DFT results

With r2SCAN+rVV10, we obtain for Sn2TaNb3Ge4Sb2 (space group I4mm) (remark: doubtful: it includes the strain energy of another functional's geometry) a heat of formation of -0.30 eV/atom.
With PET-MAD-S 1.6 (machine-learned potential), we obtain for ScTi4TaGa8 (space group C2/m, #12) a heat of formation of -0.47 eV/atom.
Calculations on AuInClBr (space group Amm2) with rev-vdW-DF2 yield a heat of formation of -0.53 eV/atom.
With DFT (r2SCAN), we obtain for Mn2AlC2 (space group Cmmm, #65) (remark: doubtful: it includes the strain energy of another functional's geometry) a heat of formation of 0.52 eV/atom.